Computed values

Formula; Symmetry; Method; B_0 [GPa]
Sc8Se3S3; C2/m; MACE-MPA-0 (machine-learned potential); 73
VPd2Au; R3m; MACE-MPA-0 (machine-learned potential); 146
W3Mo3Al2; Pmm2; EAM (force field); 262
Rb3AuI2; I4/mmm; PET-MAD-S 1.6+D3(BJ) (machine-learned potential); 11